DFT results

When CaPd4AlSn2 in R-3m, #166 is calculated with r2SCAN, the occupation n_5p per Sn atom is 2.9 and the EF-referenced center of mass of the occupied Sn 5p partial DOS is -3.31 eV.
We ran r2SCAN shifted to the HSE06 gap on K2SiO2S in P-1, #2 and found that its refractive index for 589 nm light polarised at an angle of 32° to the a-axis is 1.67, its refractive index at 589 nm at 8° to the c axis is 1.68 and its 589 nm refractive index along an indicatrix axis inclined at 47° to b is 1.78.
We ran r2SCAN + SOC on Fe4CoIr in C2/m, #12 and found that its MAE density is 2.41 MJ/m³, its MAE is 0.22 meV per magnetic atom, its anisotropy field is 2.7 T, its magnetic hardness parameter is 0.77, its upper bound on (BH)_max is 1026 kJ/m³ and its spin-only saturation magnetization μ₀M_s is 2.27 T.
When CaCd4F10 in I4/mmm is calculated with r2SCAN, the occupation n_4d per Cd atom is 10, the cadmium 4d band centre (filled states only, valence band top at zero) is -4.61 eV, the occupation n_2p per F atom is 5.8 and the fluorine 2p band centre (filled states only, valence band top at zero) is -1.59 eV.
We ran r2SCAN on Sc4FeAg3 in P4/mmm, #123 and found that its cell volume per atom is 19 A^3/atom.
We ran r2SCAN on EuGa in C2/m and found that its density of states at the Fermi energy is 0.75 per eV per atom.
We ran r2SCAN+U on SrLaMnWO6 in I-4, #82 and found that its magnetic moment per atom is 0.0 Bohr magnetons per atom.
We ran r2SCAN on MgGa2Al6 in C2/m, #12 and found that its bulk elastic modulus is 76 GPa.